First-principles data

Sc6Ru5 [Immm] by AM05 (remark: doubtful: it includes the strain energy of another functional's geometry) → energy of formation -0.38 eV per atom
H6LiNa2Rh [Fm-3m, No. 225] by DFT-HSE06 → energy of formation -0.45 eV per atom
MgS2Zn [Pmc2_1, No. 26] by DFT-r2SCAN → energy of formation -1.31 eV per atom
O5Pb3Ti [P2_1, No. 4] by DFT-r2SCAN → energy of formation -1.94 eV per atom
C2GeSi [Ama2, No. 40] by DFT-r2SCAN → energy of formation 0.87 eV per atom
CSc2 [P-3m1, No. 164] by DFT-HSE06 (remark: doubtful: it includes the strain energy of another functional's geometry) → energy of formation -0.57 eV per atom
Al4O7Sr [C2/c, No. 15] by BEEF-vdW (remark: doubtful: it includes the strain energy of another functional's geometry) → energy of formation -3.15 eV per atom
Ag3GaIn2Se6 [C2, No. 5] by DFT-HSE06 (remark: doubtful: it includes the strain energy of another functional's geometry) → energy of formation -0.56 eV per atom